According to DFT-r2SCAN, a zinc dopant on an indium site (site 1 of 2) in Al4 As1 In2 N5 [P3m1] (1/6 substitution) has a calculated electronic gap between occupied and empty levels of 0.000 eV.